{"compound": "LaSeO3F", "space_group": "P21/m", "system": "(010) surface, 11.1 Å film", "method": "DFT-r2SCAN", "remark": "doubtful: the cells may differ in a second way, such as a distortion that only some of them made, so their differences needn't come from the stated change", "surface energy [J/m²]": 0.42}
{"compound": "SiN2", "space_group": "Pa-3", "system": "Au substituting for Si, 1 in 8", "method": "DFT (LDA)", "remark": "doubtful: it includes the strain energy of another functional's geometry", "substitution energy [eV]": 8.03}
{"compound": "Nb3FeNi", "space_group": "Fmmm", "method": "DFT-PBEsol", "formation energy [eV per atom]": 0.04}
{"compound": "La2YCu3O6 (110)", "space_group": "No. 12", "system": "10.8 Å film", "method": "DFT-PBEsol", "mean distance to the nearest neighbour [Å]": 1.909, "distance between the film's outermost nuclei [Å]": 9.774, "shortest distance between two atoms [Å]": 1.780}
{"compound": "SbAlTe3", "space_group": "No. 2", "method": "N12-SX", "mean electron effective mass [electron masses]": 0.22}
{"compound": "Mg2Ir3Zn3", "space_group": "No. 38", "method": "DFT (LDA)", "density of states within about 0.4 eV of the Fermi level [states/eV per atom]": 0.526}
{"compound": "Hf6Sb2As (10-10)", "space_group": "No. 189", "system": "12.9 Å film", "method": "DFT-PBEsol", "remark": "doubtful: the cells may differ in a second way, such as a distortion that only some of them made, so their differences needn't come from the stated change", "density of states within about 0.2 eV of the Fermi level [states/eV per atom]": 0.668}
{"compound": "Pd2AgZn", "space_group": "No. 123", "method": "MACE-MPA-0 (machine-learned potential)", "formation energy [eV per atom]": -0.35}